According to DD-PBE0 on HSE06 geometries, the Zn_Al–Hf_Al pair in aluminium nitride (charge +1, spin 1/2, about Cs symmetry, nucleus: N with 3 Al at 1.90 Å and 1 Zn at 2.19 Å, with the most spin) has an a_iso(¹⁴N) of 16.1 MHz, a ¹⁴N anisotropic hyperfine constant b (A∥ = a + 2b) of 29.1 MHz, a quadrupolar coupling constant CQ for nitrogen-14 of 5.42 MHz and a site spin magnetisation (Voronoi-cell integration) of 0.606 electrons.

At the DD-PBE0 on HSE06 geometries level, the Sc_Mg–Ga_Mg pair in magnesium monoxide (charge +1, spin 1/2, about C2v symmetry, nucleus: Mg with 6 O at 2.08 to 2.11 Å, 4.13 Å from the atom with the most spin, mean of 2 alike) (remark: this charge is never the stable one; the isotropic part lacks core polarization) shows an isotropic part of the ²⁵Mg hyperfine tensor of -4.00 MHz and a b(²⁵Mg) = (A∥ − a)/2 of -0.24 MHz.

According to r²SCAN, Si-doped polar orthorhombic Hf0.25Zr0.75O2 (Pca2₁) with Si on 3.12% of cation sites (stress-free, one quasi-random Zr24Hf7SiO64 cell, uniform polarization reversal through the tetragonal structure) (remark: not checked against measurements) has a polarization switching barrier of 12.5 meV per formula unit, an E_reversed − E_initial (dopants fixed in place) of -0.6 meV per formula unit and a Ps along c (ΔP/2) of 45.4 μC/cm2.

According to ωB97M-V/SMD//B3LYP-D4, water-induced W–N bond breaking at an oxidized tungsten nitride surface under aqueous conditions (cluster model: WO2(OH)-NHWO2OH) (3 further explicit waters, in pure water, hydrolysis) (remark: this method missed its lab check; the metal has fewer neighbors than in many solids, so may react far more easily than its film; the metal may hold too few waters; ωB97M-V's barriers on metals are below measured ones; forms with a further bridge, which can be much lower, were left out) has a gas-phase electronic contribution to the activation free energy at 25 °C of 17.3 kJ mol⁻¹, a ΔΔG‡_solv (continuum model, 25 °C) of 15.7 kJ mol⁻¹, a zero-point vibrational energy (ZPVE) contribution to the Gibbs energy of activation at 25 °C of -6.2 kJ mol⁻¹, a thermal contribution to the activation enthalpy (excluding zero-point energy) at 25 °C of -0.3 kJ mol⁻¹ and a −TΔ‡S (25 °C) of 0.5 kJ mol⁻¹.

At the DD-PBE0 on HSE06 geometries level, the Sc_Zr defect in monoclinic zirconium(IV) oxide (charge +1, spin 1, about C1 symmetry, nucleus: O with 1 Sc at 2.16 Å and 2 Zr at 2.19 to 2.26 Å, with the most spin) (remark: a lower, rearranged state exists) shows an isotropic ¹⁷O hyperfine constant A_iso of -20.2 MHz, a ¹⁷O anisotropic hfi parameter (A∥ − a)/2 of -60.2 MHz, an e²qQ/h for ¹⁷O of -14.4 MHz and a site spin magnetisation (Voronoi-cell integration) of 0.814 electrons.

According to ωB97M-V/SMD//B3LYP-D4, the first transition state in the aqueous oxidation of the Ge-Ge bond of Ge(OH)2-Ge on an edge of a ten-atom cage cut from germanium and capped with H, as on a (100) face (a cluster model of germanium) by peracetic acid (3 further explicit waters, etchant at 1 mol/L, multistep oxidation; at this point: Ge-O forms and 2 H transfers) has a Wiberg bond index of the Ge–Ge bond to the leaving group of 0.91, an IAO charge on the central Ge atom of 0.92 e, an IAO charge on the leaving Ge of 0.02 e and a Wiberg index of the developing Ge···O bond of 0.20.

At the r²SCAN+rVV10 level, a C atom (in C12H31MoN4; bonded to N and 3 C; one of 2 alike) of reacted Mo(NtBu)2(NMe2)2 (turned into C12H31MoN4 (with H from the slab, on O)) on a-Al2O3 with OH coverage of 7.2 nm⁻² (coverage 0.45 per nm²) (remark: one small patch, and a learned potential made the glass; the surface is metastable, as it has a lower form; other products may be lower) shows a bond distance R(C–N) of 1.44 Å, a C–C bond length of 1.53 Å and a height relative to the topmost heavy atom of the surface before adsorption of 3.5 Å.

At the B2GP-PLYP-D3(BJ)//ωB97X-D3(BJ) level, the gas-phase dissociation Cr(CO)4(NH3) → Cr(CO)3(NH3) + CO (remark: not checked against measurements) shows a dissociation energy at 0 K of 1.74 eV.